crystal, symmetry, system, functional, remark, result
cubic HfB (hafnium monoboride), Fm-3m, on the lattice of HfC, r²SCAN, -, density of states within about 0.2 eV of the Fermi energy 0.464 states/eV per atom; average Fermi velocity 7.762 10⁵ m/s; isotropic shear modulus μ (Hill approximation) 124.5 GPa; E_VRH 324.9 GPa; single-crystal elastic constant C11 626.6 GPa; single-crystal elastic constant C12 104.4 GPa
rhombohedral BiO3Ru, R3m, -, PBEsol, -, density of states within about 0.2 eV of the Fermi energy 0.580 states/eV per atom; spin polarization near EF 0.74 %; maximum site-projected spin moment 0.295 μ_B
AgGaSeTe, P4mm, on the lattice of InGaSeTe, optB86b-vdW, doubtful, density of states within about 0.2 eV of the Fermi energy 0.536 states/eV per atom
tetragonal BiInN4Sc2, P4/mmm, -, r²SCAN, -, density of states within about 0.2 eV of the Fermi energy 0.114 states/eV per atom
tetragonal CaGeHNi, P4/nmm, -0.5% biaxial strain in the (100) plane, LDA, -, density of states within about 0.2 eV of the Fermi energy 0.359 states/eV per atom
TiTaRu2, P4/mmm, +1% uniaxial strain along [001], SCAN, -, density of states within about 0.2 eV of the Fermi energy 0.725 states/eV per atom; average Fermi velocity 3.398 10⁵ m/s; E_strain -0.534 meV atom⁻¹; σ_uniaxial (tensile > 0) 1.524 GPa
hexagonal RhW, P-6m2, -, LDA, -, density of states within about 0.2 eV of the Fermi energy 0.816 states/eV per atom; average Fermi velocity 5.090 10⁵ m/s; isotropic shear modulus μ (Hill approximation) 122.2 GPa; E_VRH 326.8 GPa; single-crystal elastic constant C11 466.2 GPa; single-crystal elastic constant C12 304.7 GPa
trigonal Al2CHf4N, P-3m1, "+1.5% biaxial strain in the (0001) plane, other dimensions held", r²SCAN, -, density of states within about 0.2 eV of the Fermi energy 0.339 states/eV per atom
tetragonal HfMoN3Ru, I4mm, -, r²SCAN+rVV10, -, density of states within about 0.2 eV of the Fermi energy 0.694 states/eV per atom
orthorhombic IrO4Ru, Cmmm, -2.25% biaxial strain in the (100) plane, PBEsol, -, density of states within about 0.2 eV of the Fermi energy 0.463 states/eV per atom; E_strain 25.58 meV atom⁻¹; direction-averaged in-plane stress σip (positive for tension) -17.85 GPa
rhombohedral C2TaZr, R-3m, +3% shear strain between [1-100] and [0001], revTPSS, -, density of states within about 0.2 eV of the Fermi energy 0.283 states/eV per atom; average Fermi velocity 7.224 10⁵ m/s; E_strain 8.108 meV atom⁻¹; σ_shear 7.211 GPa
tetragonal GePdRu, P4/nmm, -, LDA, -, density of states within about 0.2 eV of the Fermi energy 1.275 states/eV per atom